Computed values

When In6GeS (P-6m2) is calculated with GGA-PBE, the heat of formation is 0.1 eV per atom.
We ran PET-OMat-S (machine-learned potential) on PNbO4 (Cmmm) and found that its B0 is 246 GPa.
When Cd4S3Te (P3m1) (-2.4% biaxial strain in the (0001) plane) is calculated with WC, the theoretical E_gap is 0.0 eV.
We ran GGA-PBE on RuNdO3 (Pm-3m) and found that its mass per unit volume is 7.853 g cm⁻³, its nearest-neighbor distance averaged over all atoms is 2.143 angstrom, its cell parameter a is 3.958 angstrom and its mean distance between the ruthenium site and the 6 closest atoms is 1.979 angstrom.
When Al3NP2 (P3m1) is calculated with r2SCAN meta-GGA, the atomic volume is 17 Å³ per atom.
When Al2GaInN4 (Pm) is calculated with GGA-PBEsol, the atomic volume is 12 Å³ per atom.
When Zn4SeS3 (P-43m) is calculated with GGA-PBEsol, the G_VRH is 32.85 GPa, the modulus of elasticity (Hill average) is 86.26 GPa, the C11 is 103.7 GPa, the C12 is 63.45 GPa and the C44 is 45.66 GPa.
We ran SevenNet-0 (machine-learned potential) on MnZn4S5 (P3m1) (P3m1 order with 10% unlike pairs) and found that its heat of formation is -0.8 eV per atom.
When Zn2CdMgS4 (P3m1) (+1.5% [11-20] uniaxial strain) is calculated with GGA-PBE, the cell parameter a is 3.967 angstrom, the unit-cell parameter c is 13.02 angstrom, the mass per unit volume is 3.665 g cm⁻³, the nearest-neighbor distance averaged over all atoms is 2.397 angstrom, the minimum first-shell distance around Zn is 2.346 angstrom and the maximum distance from Zn to its first-shell neighbors is 2.419 angstrom.
We ran GGA-PBEsol on BiAlO3 (R3m) (at 7.5 GPa) and found that its atomic volume is 11 Å³ per atom.
When K2SeO (P63mc) is calculated with PBE0@PBE, the theoretical E_gap is 3.0 eV.
When TiCr2NbO8 (Cmmm) (on the lattice of TiRu2NbO8) is calculated with HSEsol, the net magnetization is 0.4 μ_B/atom.